First-principles data

| Crystal | System | Method | Remark | Result |
|---|---|---|---|---|
| amorphous InGaZnO4 of low density (5.53 g/cm³) | Ga atom (bonded to 4 O at 1.84 to 1.89 Å), defect-free, quenched sample 6 | LAK on r²SCAN geometries | such values missed their lab check; a learned potential made the glass | C_Q(⁷¹Ga) 19.7 MHz |
| Ga₂O₃ with an amorphous structure | Ga atom (bonded to 5 O at 1.88 to 1.98 Å), defect-free, quenched sample 1 | r²SCAN | such values missed their lab check; a learned potential made the glass; the sign means little, as η is near 1 | C_Q(⁷¹Ga) -18.2 MHz; quadrupolar asymmetry parameter η_Q 0.93 |
| a-InGaZnO (In:Ga:Zn = 1:3:2) | Ga atom (bonded to 4 O; 2.64 Å from the defect) at an O vacancy holding two H (charge 0; as two H on metals; the missing O was bonded to 2 Ga and 1 Zn; nearest metals Ga at 1.7 Å, Zn at 2.0 Å, Ga at 2.0 Å, Ga at 3.1 Å and In at 3.4 Å) | r²SCAN | such values missed their lab check; a learned potential made the glass | C_Q(⁷¹Ga) 25.5 MHz; quadrupolar asymmetry parameter η_Q 0.13 |
| a-InGaZnO (In:Ga:Zn = 2:2:1) | Ga atom (bonded to 6 O at 1.88 to 2.16 Å), defect-free, quenched sample 5 | LAK on r²SCAN geometries | such values missed their lab check; a learned potential made the glass | C_Q(⁷¹Ga) -25.1 MHz |
| a-InGaZnO (In:Ga:Zn = 4:2:3) | Ga atom (bonded to 4 O; 3.38 Å from the defect) at interstitial H (charge -1; as a hydroxyl; nearest metals In at 2.6 Å, In at 2.7 Å, In at 3.0 Å, Zn at 3.0 Å and In at 3.2 Å) | HSE06 on r²SCAN geometries | such values missed their lab check; a learned potential made the glass; metals trap two of the electrons, and in HSE06 such forms are almost never as stable as charge +1 | C_Q(⁷¹Ga) 6.7 MHz |
| amorphous In-Ga oxide (In:Ga = 1:1) | Ga atom (bonded to 4 O; 3.09 Å from the defect) at an O vacancy holding one H (charge -1; as H on metal; the missing O was bonded to 3 In; nearest metals In at 1.6 Å, In at 2.1 Å, Ga at 3.1 Å, In at 3.5 Å and In at 3.6 Å) | r²SCAN | such values missed their lab check; a learned potential made the glass; it may ionize in a larger cell; metals trap two of the electrons, and in HSE06 such forms are almost never as stable as charge +1 | C_Q(⁷¹Ga) 18.8 MHz; quadrupolar asymmetry parameter η_Q 0.06 |
| a-InGaZnO (In:Ga:Zn = 1:1:2) | Ga atom (bonded to 4 O; 3.42 Å from the defect) at an O vacancy (charge +2; the missing O was bonded to 2 In and 2 Zn; nearest metals Zn at 2.0 Å, In at 2.4 Å, In at 2.4 Å, Zn at 3.0 Å and Ga at 3.4 Å) | HSE06 on r²SCAN geometries | such values missed their lab check; a learned potential made the glass; includes a lasting rearrangement of the glass | C_Q(⁷¹Ga) -12.8 MHz |